First-principles data

| compound | symmetry | system | functional | remark | result |
|---|---|---|---|---|---|
| clean Ni(111) | - | ordered monolayer of the amine C12H27N (R-NH2 → RNH2*, R = dodecyl), areal density 3.85 nm⁻², 1-molecule supercell | rev-vdW-DF2 | not checked against measurements | reaction energy per molecule (from the uncoated surface and the gas, negative if favourable) -1.76 eV; reaction energy per area (from the uncoated surface and the gas, negative if favourable) -6.8 eV/nm²; work function of the uncoated surface 5.37 eV |
| Sn-alloyed SrHfO3 perovskite with 4 Sn on the Hf sublattice per 8 formula units | - | constant-strain, single-domain values at 0 K for one stress-free quasirandom P-1 structure, pseudocubic axes ordered a ≤ b ≤ c | GGA-PBEsol | not checked against measurements | permittivity between fields of ±1 MV/cm (along a) 22.5; polarization induced by 1 MV/cm (along a) 1.90 μC/cm²; energy density stored at 1 MV/cm (along a) 0.94 J/cm³ |
| Pt atom inserted into amorphous Ti47N33O20 | - | starting positions at the largest voids, after relaxation, mean over sites | PBEsol on r2SCAN geometries | the same calculation in r2SCAN missed its lab check; a learned potential made the glass; the glass settled further at some sites; a lower path may be missing; single hops understate the barrier to diffusion | barrier of the easiest single hop 2.14 eV; solution energy at the easiest hop's saddle (against bulk Pt) 2.70 eV |
| non-crystalline Al2O3 layer over a non-crystalline InGaZnO4 underlayer | - | Al atom (bonded to 4 O at 1.69 to 1.82 Å; 2.8 Å from the defect's centre; 4.0 Å into the amorphous Al2O3 from the interface) at an O vacancy with added N (charge +4; spin moment 1 μB; 1.5 Å into the amorphous Al2O3 from the interface) in a stack | PBEsol ΔSCF on HSE06 geometries | atoms' shifts narrowly missed their lab check; one small model of the interface; includes a wider rearrangement of the stack; an unsure alignment; atoms move off their sites; the frozen core made Al's shifts 12% off in test molecules | initial-state part of the Al 2p shift (relative to the mean line inside the amorphous Al2O3 without the defect) 0.55 eV; final-state (screening) part of the Al 2p shift (relative to the mean line inside the amorphous Al2O3 without the defect) 0.01 eV |
| bare m-HfO2(-111) surface | - | C atom (bonded to 3 H and Al, and to Hf of the surface) of intact adsorbed AlMe3, at a coverage of 0.76/nm² | r2SCAN ΔSCF on r2SCAN+rVV10 geometries | not checked against measurements | core-level C 1s binding-energy shift (relative to C bonded to 3 H and Al in gaseous AlMe3) -0.83 eV; initial-state part of the C 1s shift (relative to C bonded to 3 H and Al in gaseous AlMe3) 0.61 eV; final-state (screening) part of the C 1s shift (relative to C bonded to 3 H and Al in gaseous AlMe3) -1.44 eV |
| amorphous SiO2 with 4.1 OH per nm² | - | surface O atom (bonded to Si, and to Ge of the adsorbate; 0.3 Å below the adsorbate-free surface's top heavy atom; one of 2 alike) beside the adsorbed product of the step O-H* + O-GeH3* → (O)2GeH2* + H2 (earlier: Ge2H6 binds at O-H and loses GeH3 as GeH4; GeH3 = germyl), coverage 0.69 per nm² | PBEsol ΔSCF on r2SCAN+rVV10 geometries | its lab check passed, but had no case like this; one small patch, and a learned potential made the glass; the surface is metastable, as it has a lower form; the product may have lower forms | core-level O 1s binding energy (from the vacuum level of the adsorbate-free surface, calibrated to one measured line) 537.82 eV; core-level O 1s binding-energy shift (relative to the substrate's own line) -0.34 eV |
| beta-Ga2O3 | - | Ca dopant on a Ga site paired with a Fe dopant on a Ga site, lowest-energy configuration for each charge state | r²SCAN | the supercell may bias an open shell's anisotropy; not checked against measurements | lowest principal value of the elastic dipole (positive if it expands the crystal) (charge +1, Fermi level at the valence band top) 6.9 eV; middle principal value of the elastic dipole (positive if it expands the crystal) (charge +1, Fermi level at the valence band top) 8.1 eV; highest principal value of the elastic dipole (positive if it expands the crystal) (charge +1, Fermi level at the valence band top) 12.5 eV |
| excess fluorine atom in a-Ta2N | - | in one cell, at the highest saddle of the easiest endless path, with nearby atoms Ta 2.00, Ta 2.18, N 2.23, Ta 2.39, Ta 2.43 Å away, without zero-point energy | PBEsol on rescaled r2SCAN geometries | not checked against measurements; a site's energy may be too low, if the glass itself settled; a most stable site has a host atom moved to another place, and a lower one may have been missed; for H in metallic glasses such barriers are mostly above the measured ones; a learned potential made the glass | activation energy of diffusion 2.53 eV |
| wurtzite AlN with Ca on 8.33% of the cation sites and Zr on 8.33% of the cation sites | - | (0001) film at -1% biaxial strain, one quasi-random Al40Ca4Zr4N48 cell, uniform polarization reversal through the layered hexagonal structure | HSE06 on r2SCAN+rVV10 geometries | - | calculated band gap (at the transition state) 2.73 eV |
| TiSi | Pnma | Ru diffusion by exchange with a vacancy, Ti-site substitution plus Ti vacancy, b < c < a cell convention | r²SCAN | not checked against measurements | solute-vacancy binding energy (positive if they attract) 0.52 eV |
| initially bare Ta(110), after adsorbing 9.8 Cl per nm² | - | removal of one surface atom as TaCl5(g), 0.92 nm² cell | rev-vdW-DF2//r2SCAN+rVV10 | not checked against measurements; an upper bound | removal energy (at the easiest site found, with any ligands taken from the surface) 7.60 eV |
| excess carbon atom in a-Ru72B28 | - | mean over sampled cells, zero-point vibrations neglected | RPBE on rescaled r2SCAN geometries | not checked against measurements; a site's energy may be too low, if the glass itself settled; a most stable site has a host atom moved to another place, and a lower one may have been missed; a learned potential made the glass | solution energy at the most stable site (per atom, from diamond) 0.28 eV |
| Sr substituting for Hf in a stack of monoclinic HfO2(010) sandwiched between Mo(110) electrodes with 5.6 extra O atoms/nm² | - | 2.9 Å from the electrode surface plane at interface 1, coordinated by 7 O, 9.4×10¹³ cm⁻² | HSE06 | one site in one model | number of Bader electrons that the electrode gains from the defect -0.88; Bader charge of the Sr atom 1.57 e |
| gaseous FeS | - | name: iron monosulfide | G0W0@ωB97X-D3(BJ)//ωB97X-D3(BJ) | not checked against measurements | binding energy of occupied level 7 (counted from the highest, with levels of like energy grouped) 11.9 eV; binding energy of occupied level 8 (counted from the highest, with levels of like energy grouped) 12.4 eV; binding energy of occupied level 9 (counted from the highest, with levels of like energy grouped) 19.0 eV; binding energy of occupied level 10 (counted from the highest, with levels of like energy grouped) 19.4 eV |
| p(2×2)-reconstructed Ge(100) slab (initially adsorbate-free, tilted dimers) with HF added at an areal density of 3.1 nm⁻² | - | recoil ejection of H from the surface, H coordinated to 1 Ge of the surface and sitting 0.12 Å below the top atom, one run after a 3.308 eV kick straight out along the normal, lateral cell area 1.28 nm², 0 K | r2SCAN molecular dynamics | - | kinetic energy of the H along the normal (at 2.27 fs) 2.25 eV; kinetic energy of the H along the normal (at 5.34 fs) 0.96 eV; kinetic energy of the H along the normal (at 9.99 fs) 0.41 eV; kinetic energy of the H along the normal (at 16.6 fs) 0.20 eV |
| a-InGaZnO (In:Ga:Zn = 2:1:2) | - | O atom (bonded to 1 Ga and 2 Zn; to 1 Ga and 3 Zn without the defect; 2.51 Å from the defect) at an O vacancy (charge +2; the missing O was bonded to 1 In, 1 Ga and 1 Zn; nearest metals Zn at 2.7 Å, Zn at 2.7 Å, Ga at 2.8 Å, In at 3.1 Å and Ga at 3.6 Å) | HSE06 on r2SCAN geometries | such values missed their lab check; a learned potential made the glass; includes a lasting rearrangement of the glass; the sign means little, as η is near 1 | quadrupole coupling C_Q of ¹⁷O 5.33 MHz |
| diamond (C) | - | substitutional Ni, charge -2, spin 1, about C3v symmetry, nucleus: C with 4 C at 1.48 to 1.55 Å, 2.63 Å from the atom with the most spin, mean of 3 alike | HSE06 | - | principal ¹³C hyperfine value (smallest in size) -4.72 MHz; principal ¹³C hyperfine value (middle in size) -6.73 MHz; principal ¹³C hyperfine value (largest in size) -6.82 MHz; core-polarization part of the isotropic ¹³C hyperfine coupling 0.55 MHz |
| CH3CH2CH2CH2* dissociation to CH3CH2CH2CH* + H* at the (100) surface of rhodium | - | - | r2SCAN+rVV10//rev-vdW-DF2 | not checked against measurements | reaction energy (each species adsorbed separately) -0.43 eV |
| hydroxylated rutile-SnO2(110) carrying 4.7 terminal OH nm⁻² and 4.7 bridging OH nm⁻² | - | reaction OH* + AcOH → OAc* + H2O (surface group's replacement), surface cell area 1.29 nm² | r2SCAN+rVV10 | sensitive to the slab's thickness | Bader charge of the reacting Sn atom at the transition state 2.60 e; Bader charge of the reacting H atom at the transition state 0.64 e |
| an N dangling bond (backed by three Ga) with added F near the interface of HfO2 on GaN(0001) | - | 1.2 Å into the GaN from interface 2, the N face, (000-1), of GaN against HfO2 | HSE06 | one site in one model; the site was built around H, so may be tight; a lower structure may be missing; the passivant doesn't stay bonded at the defect; the defect moves or rebonds away from this site; its depth differs with its charge; not checked against measurements | binding energy (positive if bound) relative to a free F atom (Fermi level at mid-gap of GaN) 2.93 eV; binding energy (positive if bound) relative to a free F atom (Fermi level at the CBM of GaN) 4.53 eV |
| a-InGaO (In:Ga = 1:1) | - | Ga atom (bonded to 4 O; 3.92 Å from the defect) at interstitial H (charge -1; as H on metal; nearest metals Ga at 1.5 Å, In at 2.0 Å, In at 2.8 Å, Ga at 3.1 Å and In at 3.5 Å) | LAK on r2SCAN geometries | such values missed their lab check; a learned potential made the glass; usually not the lowest form at this charge | quadrupole coupling C_Q of ⁷¹Ga 16.5 MHz |
| reaction [Y(C2HO4)(H2O)6]²⁺ + H2O = [Y(C2O4)(H2O)7]⁺ + H⁺ in water | - | ligand, in any protonation state: oxalate | r2SCAN-D4/SMD//B3LYP-D4 with no outer waters and a literature proton hydration energy | the same calculation in ωB97M-V/SMD missed its lab check; the method's mean absolute error on like measurements is 4.0 log units | pKa at 25 °C 1.2 |
| SiH4* + I* → SiH3* + HI* on Si-terminated TaSi2(10-12) with an I precoverage of 6.5 per nm² | - | 1.53 nm² surface supercell | harmonic transition-state theory on RPBE//rev-vdW-DF2 | the surface itself rearranges; an adsorbed state may be short-lived; the barrier may be far too high, as the path may not begin at the reactant's lowest pose; the search may have missed a lower arrangement of the layer | log10 of the forward rate constant in s⁻¹ (200 °C, per site at unit coverages) -7.9; log10 of the forward rate constant in s⁻¹ (300 °C, per site at unit coverages) -4.7; log10 of the forward rate constant in s⁻¹ (400 °C, per site at unit coverages) -2.5 |
| CuAu-I ordered InGaAs2 | - | Sn dopant on an In site paired with an As-site vacancy, In and Ga in alternate (001) planes (the real alloy is mostly random), charge 0, atom: Sn with 3 As at 2.66 to 2.73 Å and 1 In at 3.23 Å, part of the defect | PBEsol ΔSCF on r2SCAN geometries | such values missed their lab check, which had only other elements; one k-point can split like atoms by about 0.3 eV; less sure, as charge may have moved towards the hole | core-level Sn 3d binding-energy shift (relative to Sn on In's site at charge +1) -0.91 eV |
| an O vacancy with added 2 H near the interface of orthorhombic Hf0.5Zr0.5O2(100) on amorphous Al2O3 | - | 0.0 Å into the amorphous Al2O3 from interface 1 | HISS | one site in one model; a lower structure may be missing; not checked against measurements | binding energy (positive if bound) relative to 2 free H atoms (charge +2 before and after) 5.01 eV |
| the aqueous cleavage of the Si-N bond of Si(OSiH3)2(NH2)-NHSiH3 (a cluster model of silicon oxynitride) by H2PO4⁻ | - | 3 further explicit waters, etchant at 1 mol/L, associative path | ωB97M-V/SMD//B3LYP-D4 | this method missed its lab check | electronic energy of the reactant complex relative to the separated reactants -43.8 kJ/mol; electronic energy of the first intermediate relative to the separated reactants (adduct) -102.5 kJ/mol; electronic energy of the second transition state relative to the separated reactants (H transfer) -46.7 kJ/mol; electronic energy of the second intermediate relative to the separated reactants (adduct) -74.3 kJ/mol; electronic energy of the third transition state relative to the separated reactants (Si-N breaks) -50.8 kJ/mol; electronic energy of the product complex relative to the separated reactants -122.4 kJ/mol |
| MgO | - | Li dopant on a Mg site paired with a Mg-site vacancy, charge 0, spin 1/2, about C2v symmetry, nucleus: O with 1 O at 1.33 Å, 1 Li at 2.07 Å and 2 Mg at 2.32 Å, with the most spin, mean of 2 alike | HSE06 | - | principal ¹⁷O hyperfine value (smallest in size) 35.9 MHz; principal ¹⁷O hyperfine value (middle in size) 38.7 MHz; principal ¹⁷O hyperfine value (largest in size) -213 MHz; core-polarization part of the isotropic ¹⁷O hyperfine coupling 68.4 MHz |
| amorphous In-Ga-Zn oxide (In:Ga:Zn = 2:1:1) | - | O atom (bonded to 2 In, 1 Ga and 1 Zn; 2.60 Å from the defect) at an O vacancy holding one H (charge -1; as H on metal; the missing O was bonded to 1 In, 1 Ga and 1 Zn; nearest metals Ga at 1.5 Å, In at 1.8 Å, Zn at 2.1 Å, In at 3.6 Å and In at 3.6 Å) | r²SCAN | such values missed their lab check; a learned potential made the glass; it may ionize in a larger cell; metals trap two of the electrons, and in HSE06 such forms are almost never as stable as charge +1 | quadrupole coupling C_Q of ¹⁷O 3.32 MHz; field-gradient asymmetry η 0.77 |
| amorphous Si28B24N54C8H10 cell representing SiBCN with 8 at.% H | - | reaction B-N + CH3OH → B-OCH3 + H-N of one molecule with one B-N bond, one site picked for a low TS, d(B–N) = 1.45 Å, CN(attacked B) = 3 N, CN(leaving N) = 1 H + 2 B, angles to the bond at N = 104°, 118° | r2SCAN on r2SCAN+rVV10 geometries | the same calculation in r2SCAN+rVV10 missed its lab check on reaction energies; the glass is a bond-switching model; this glass's gap and easiest reactions may be those of defects; the attacked bond doesn't fully break | reaction energy (from the free gas and the empty glass, negative if favourable) -1.82 eV |
| interstitial carbon near the interface between amorphous Al2O3 and the underlying amorphous InGaZn4O7 | - | located 1.8 Å inside the amorphous InGaZn4O7 layer from interface 1, coordinated by 3 O at charge +4 and by 1 O + 2 Zn at charge 0 | HSE06 | one site in one model; not converged with the cell's size; its depth differs with its charge; this method missed its lab check | effective correlation energy U (charge +3) -1.55 eV; effective correlation energy U (charge +2) 2.35 eV |
| monoclinic ZrO2 | P21/c | La on Zr's site next to interstitial H, charge -1, spin 1/2, about C1 symmetry, nucleus: Zr with 7 O at 2.06 to 2.28 Å, 3.58 Å from the atom with the most spin | HSE06 | not checked against measurements; this charge is never the stable one | quadrupole coupling eQVzz/h of ⁹¹Zr -18.1 MHz; field-gradient asymmetry η 0.09 |
| 4H-SiC | - | As dopant on a Si site paired with a Ti dopant on a Si site, 4H polytype, charge 0, spin 1/2, on the hexagonal site of Si and the quasi-cubic site of Si, about Cs symmetry, nucleus: Si with 4 C at 1.83 to 1.90 Å, 3.11 Å from the atom with the most spin, mean of 2 alike | HSE06 | rough, as it's sensitive to the k-mesh; the isotropic part lacks core polarization | isotropic ²⁹Si hyperfine coupling a -21.4 MHz; axial ²⁹Si hyperfine coupling b (A∥ = a + 2b) -1.18 MHz |